Simulation summary

triclinic AuHSe [P1̄, triclinic] / BEEF-vdW / density of states within about 0.2 eV of the Fermi level 0.514 states/eV per atom
SnGeSi4C4 [Cm], -1.2% biaxial strain in the (010) plane / r²SCAN / density of states within about 0.2 eV of the Fermi level 0.069 states/eV per atom / energy relative to the unstrained cell 4.439 meV/atom / mean in-plane stress, positive in tension -4.379 GPa
trigonal TiCuB [P3̄m1, trigonal], -1.5% biaxial strain in the (0001) plane / r²SCAN (remark: doubtful: the average over energy may be far from the value at the Fermi level itself, and can even change the other way) / density of states within about 0.2 eV of the Fermi level 0.486 states/eV per atom
orthorhombic FePtNi₄ [Cmmm, orthorhombic], +1.5% biaxial strain in the (100) plane / GGA-PBEsol / density of states within about 0.2 eV of the Fermi level 1.042 states/eV per atom / spin polarisation near the Fermi level -66.57 % / largest spin moment on one atom 2.896 μB / energy relative to the unstrained cell 4.205 meV/atom / mean in-plane stress, positive in tension 3.880 GPa
trigonal VPt₂SSe₅ [P3m1, trigonal], on the lattice of TaPt2SSe5 / HSE / density of states within about 0.2 eV of the Fermi level 0.224 states/eV per atom / spin polarisation near the Fermi level 28.42 % / largest spin moment on one atom 1.880 μB
hexagonal YS [P6₃/mmc, hexagonal], started as NiAs type / r²SCAN / density of states within about 0.2 eV of the Fermi level 0.493 states/eV per atom / mean Fermi velocity 5.099 10⁵ m/s / energy relative to the rocksalt structure 123.2 meV/atom
tetragonal Pu₂SOH₂ [P4̄m2, tetragonal] / r²SCAN / density of states within about 0.2 eV of the Fermi level 0.514 states/eV per atom / spin polarisation near the Fermi level 99.69 % / largest spin moment on one atom 5.009 μB
hexagonal Cs₅KBi₂ [P6̄m2, hexagonal] / BEEF-vdW / density of states within about 0.2 eV of the Fermi level 0.540 states/eV per atom